Computed values

With r²SCAN, we obtain for cubic Ga27As26Se (F-43m, cubic) a formation energy per atom of -0.44 eV atom⁻¹. Calculations on YGeBr (P-3m1) with r²SCAN+D4 yield a formation energy per atom of -1.29 eV atom⁻¹. With r²SCAN, we obtain for orthorhombic Y2Ir2Al (Immm, orthorhombic) a formation energy per atom of -1.00 eV atom⁻¹. With r²SCAN, we obtain for Mg26CrO27 (I4/mmm) a formation energy per atom of -2.94 eV atom⁻¹.